Computed values

optB88-vdW//rev-vdW-DF2 run on the reaction MoCp2Cl2* → Mo(cyclo[CCHCHCHCH])CpCl2* + H* on Mo(110) precovered with 6.8 Cl per nm², 1.75 nm² cell (remark: the same calculation in rev-vdW-DF2 missed its lab check on clean surfaces' barriers; an adsorbed state may be short-lived) finished: energy barrier for the surface reaction from the adsorbed initial state = 0.78 eV
optB88-vdW//rev-vdW-DF2 run on Al(N(CH3)2)Cl* → AlCl* + N(CH3)2* on the Al/Ru-terminated RuAl(110) surface (remark: the same calculation in rev-vdW-DF2 missed its lab check) finished: energy barrier for the surface reaction from the adsorbed initial state = 0.51 eV
rev-vdW-DF2 run on adsorbed Al(C2H5)3 splitting into adsorbed Al(C2H5)2 and C2H5 on the η2-CuAl(001) slab (Al/Cu-terminated, axes b < c < a) (remark: this method missed its lab check; the saddle has no imaginary mode on a rigid slab) finished: energy barrier for the surface reaction from the adsorbed initial state = 0.02 eV, E_TS relative to the gas-phase reactant = -1.48 eV
optB88-vdW//rev-vdW-DF2 run on dissociation of adsorbed Co(CH2CHCH2) into adsorbed Co(CH2CHCH) and H on the Co/Si-terminated CoSi2(110) surface (remark: the same calculation in rev-vdW-DF2 missed its lab check; the surface itself rearranges) finished: energy barrier for the surface reaction from the adsorbed initial state = 0.81 eV
optB88-vdW//rev-vdW-DF2 run on reaction Al(EtCp)I2* → AlI2* + (EtCp)* on Al/Ir-terminated IrAl(110) (remark: the same calculation in rev-vdW-DF2 missed its lab check; an adsorbate's ring lies on the surface, and has nearly left its metal; further bonds break past the saddle) finished: energy barrier for the surface reaction from the adsorbed initial state = 0.66 eV
RPBE//rev-vdW-DF2 run on SiI3CH3* dissociation into CH3* + SiI3* on the silicon-terminated (210) surface of HfSi (b < c < a setting) (remark: an adsorbate has partly split; it probably has a faster way to split; only an estimate, as no saddle converged) finished: energy barrier for the surface reaction from the adsorbed initial state = 1.05 eV
rev-vdW-DF2 run on elementary step Al(Me-amd)Cl2* → AlCl2* + Me-amd* on the Al-terminated Ni2Al3(10-11) surface, Me-amd: N,N'-dimethylacetamidinate (remark: this method missed its lab check; the barrier may be far too high, as the path may not begin at the reactant's lowest pose) finished: energy barrier for the surface reaction from the adsorbed initial state = 0.57 eV, E_TS relative to the gas-phase reactant = -2.15 eV
optB88-vdW//rev-vdW-DF2 run on the reaction NH2* → NH* + H* on Al-terminated NiAl(100) (remark: the same calculation in rev-vdW-DF2 missed its lab check) finished: energy barrier for the surface reaction from the adsorbed initial state = 1.28 eV
optB88-vdW//rev-vdW-DF2 run on SiCl4* → SiCl3* + Cl* on Si-terminated NiSi2(111) with 15.6 Si/nm² preadsorbed, 1.15 nm² cell (remark: the same calculation in rev-vdW-DF2 missed its lab check on clean surfaces' barriers) finished: energy barrier for the surface reaction from the adsorbed initial state = 0.58 eV, E_TS relative to the gas-phase reactant = 0.12 eV, transition-state destabilisation relative to the clean surface, both energies referenced to the gas (positive = less stable) = 0.02 eV
rev-vdW-DF2 run on adsorbed SiH3Cl → adsorbed SiH2Cl + adsorbed H on Co/Si-terminated CoSi(100) bearing 1.3 iPr-amd ligands per nm², 1.56 nm² cell, iPr-amd: N,N'-diisopropylacetamidinate (remark: this method missed its lab check on clean surfaces' barriers; it may split as it lands) finished: energy barrier for the surface reaction from the adsorbed initial state = 0.29 eV
optB88-vdW//rev-vdW-DF2 run on conversion of adsorbed Ru(acac)2(CO)2 into adsorbed Ru(CH3C(O)CHC(CH2)O)(acac)(CO)2 plus adsorbed H on Ru(10-15) covered beforehand with 5.9 Si per nm², 1.69 nm² cell, acac: acetylacetonate (remark: the same calculation in rev-vdW-DF2 missed its lab check on clean surfaces' barriers) finished: energy barrier for the surface reaction from the adsorbed initial state = 0.49 eV, E_TS relative to the gas-phase reactant = -1.47 eV
r²SCAN+rVV10//rev-vdW-DF2 run on PH* + * → H* + P* on Cu(111), with * a surface site (remark: the same calculation in rev-vdW-DF2 missed its lab check) finished: energy barrier for the surface reaction from the adsorbed initial state = 0.47 eV
optB88-vdW//rev-vdW-DF2 run on reaction Ir(EtCp)(CO)2* → Ir(cyclo[C(CHCH3)CHCHCHCH])(CO)2* + H* on Ir(111) precovered with 7.4 O per nm², 1.61 nm² cell (remark: the same calculation in rev-vdW-DF2 missed its lab check on clean surfaces' barriers) finished: energy barrier for the surface reaction from the adsorbed initial state = 0.96 eV, E_TS relative to the gas-phase reactant = -0.95 eV, transition-state destabilisation relative to the clean surface, both energies referenced to the gas (positive = less stable) = 2.04 eV
optB88-vdW//rev-vdW-DF2 run on the reaction Ti(cyclo[CCHCHCHCH])(CH3)2(Cp)* → Ti(CH3)2(Cp)* + cyclo[CCHCHCHCH]* on Si/Ti-terminated Ti5Si3(0001) (remark: the same calculation in rev-vdW-DF2 missed its lab check; the program warned about an electronic state; an adsorbate's ring lies on the surface, and has nearly left its metal) finished: energy barrier for the surface reaction from the adsorbed initial state = 1.23 eV
optB88-vdW//rev-vdW-DF2 run on reaction Hf(N(CH3)2)(NH2)(Cp)* → Hf(N(CH3)2)(Cp)* + NH2* on Hf/N-terminated HfN(100) (remark: the same calculation in rev-vdW-DF2 missed its lab check) finished: energy barrier for the surface reaction from the adsorbed initial state = 1.07 eV
RPBE//rev-vdW-DF2 run on the reaction Al(C2H5)3* → Al(C2H5)2* + C2H5* on Al/Co-terminated CoAl(110) precovered with 4.4 Cl per nm², 0.91 nm² cell (remark: the layer rearranges into a higher form than its reference, and a lower one may exist; an adsorbed state may be short-lived; it may split as it lands; the saddle has no imaginary mode on a rigid slab; the reactant is unbound in this method, so this means little) finished: energy barrier for the surface reaction from the adsorbed initial state = 0.24 eV